Simulation summary

gaseous MoCl(CO)3⁻, singlet, anion of: tricarbonylchloromolybdenum
functional: ωB97X-D3(BJ)
ZPE correction: 0.719 eV
harmonic frequency of the softest vibrational mode: 66 cm⁻¹
largest harmonic wavenumber: 2023 cm⁻¹

HCl on the bare TaC(100) surface, coverage 0.78 × 10¹⁴ cm⁻², molecular state
functional: r2SCAN+rVV10
remark: at best metastable, as a reacted form is lower in r2SCAN+rVV10
E_def(surface): 0.00 eV
E_def(adsorbate): 0.04 eV
interaction energy of the strained adsorbate and surface in the distortion/interaction analysis: -0.41 eV
nonlocal correlation contribution to the adsorption energy (dispersion): -0.12 eV
change in zero-point energy upon adsorption: 0.02 eV
highest adsorbate harmonic frequency: 2196 cm⁻¹

low quartz (silica), N dopant on an O site complexed with a Zr dopant on a Si site, charge +2, C1 symmetry, atom: the defect's N, with 1 O, 1 Si and 1 Zr as neighbours
functional: DFT-r2SCAN
highest local vibrational mode (LVM) frequency with only this atom allowed to move: 1039 cm⁻¹
Einstein wavenumber along the intermediate principal axis (all other atoms fixed): 619 cm⁻¹
lowest principal Einstein frequency of the atom with the rest of the lattice held fixed: 346 cm⁻¹

ZrB2 in P6/mmm, H migration by the interstitial mechanism
functional: RPBE on rescaled r2SCAN geometries
remark: not checked against measurements
energy barrier to diffusion parallel to the (001) plane uncorrected for zero-point vibrations: 0.47 eV
ZPE-corrected (001) in-plane migration barrier (ZPE from r2SCAN): 0.43 eV

non-crystalline In–Ga–Zn oxide with [In]:[Ga]:[Zn] = 3:1:1, 14 Ga atoms, defect-free quenched configuration #3
functional: DFT-r2SCAN
remark: not checked against measurements; a learned potential made the glass
Ga 1s XPS binding energy shift from the all-Ga average (initial-state approximation, mean of the 12 sites coordinated to 4 O): 0.01 eV

hydroxylated monoclinic HfO2(-111) surface with terminal and bridging OH densities of 2.3 and 2.3 nm⁻², respectively, reaction O-H* + Hf(MeCp)2Me(OMe) → O-Hf(MeCp)2(OMe)* + CH4 (first ligand exchange), 1.31 nm² supercell
functional: HSE06-D3(BJ)//r2SCAN+rVV10
remark: r2SCAN+rVV10 missed its lab check on barriers; a higher saddle may lie on the way; other bonds change too
activation energy from the adsorbed state: 0.83 eV
relative energy of the transition state (zero = separated reactants): -1.02 eV
reverse activation energy from the adsorbed products: 2.21 eV
energetic span δE, max(E_j − E_i) with state j after state i, desorption included: 0.83 eV

amorphous In-Ga-Zn oxide (In:Ga:Zn = 3:1:2), 96 O atoms, defect-free, quenched sample 3
functional: DFT-r2SCAN
remark: such values missed their lab check; a learned potential made the glass
mean absolute ¹⁷O quadrupolar coupling constant C_Q over all sites: 3.20 MHz
mean oxygen-17 quadrupolar coupling magnitude C_Q for the 36 atoms with 3 metal nearest neighbours: 4.52 MHz
mean oxygen-17 quadrupolar coupling magnitude C_Q for the 60 atoms with 4 metal nearest neighbours: 2.41 MHz

Zr-substituted InGaZnO4 (R3m, 11.1% of the Zn sublattice, 1.4×10²¹ cm⁻³), crystal with separate Ga and Zn layers, neutral dopants in a periodic supercell, undoped r2SCAN lattice parameters, without SOC
functional: LAK on r2SCAN geometries
remark: not checked against measurements
number of free electrons donated by each dopant atom: 2

InGaZnO4 in the amorphous phase, H atom (of a hydroxyl; nearest O at 0.973 and 2.37 Å; its O has Ga at 2.08 Å (which has 5 O), Zn at 2.11 Å (4 O), In at 2.19 Å (5 O)) at an O vacancy holding two H (charge +2; as one H on metal and a hydroxyl; the missing O was bonded to 2 In and 1 Ga; nearest metals Ga at 1.8 Å, In at 2.1 Å, In at 3.0 Å, Ga at 3.7 Å and Ga at 3.7 Å)
functional: LAK on r2SCAN geometries
remark: such values missed their lab check, which had only other elements; a learned potential made the glass
²H NMR quadrupolar coupling parameter C_Q: 0.278 MHz
EFG tensor asymmetry: 0.06

ScSi in Cmcm, (201) surface, axes: 4.0 × 9.9 × 3.7 Å
functional: optB88-vdW//rev-vdW-DF2
remark: not checked against measurements
surface energy: 1.74 J m⁻²

rutile tin dioxide in P4_2/mnm, #136, N dopant on an O site, 1 × 10²⁰ cm⁻³ neutral defects, each with 1 unpaired spin
functional: PBEsol (partly with r2SCAN force constants) + T-matrix and Boltzmann transport
remark: the same calculation in r2SCAN missed its lab check; leaves out scattering by the defect's spin or reorientation
avg. phonon-defect scattering rate (ΔM only, f = 1.5 THz): 0.00023 ns⁻¹
avg. phonon-defect scattering rate (ΔM only, f = 2 THz): 0.00069 ns⁻¹
avg. phonon-defect scattering rate (ΔM only, f = 3 THz): 0.0049 ns⁻¹
avg. phonon-defect scattering rate (ΔM only, f = 4 THz): 0.028 ns⁻¹
avg. phonon-defect scattering rate (ΔM only, f = 6 THz): 0.68 ns⁻¹
avg. phonon-defect scattering rate (ΔM only, f = 8 THz): 2.3 ns⁻¹

Al3Ni2 in P-3m1, #164, W dopant on an Al site, Al site, Wyckoff position 2d
functional: r2SCAN + defect scattering theory
remark: not checked against measurements
direction-averaged residual resistivity per atomic percent in the dilute limit: 38.3 μΩ cm per at.%
a-axis residual resistivity per atomic percent in the dilute limit: 29.7 μΩ cm per at.%
dilute-limit defect resistivity per at.% for current along c: 55.7 μΩ cm per at.%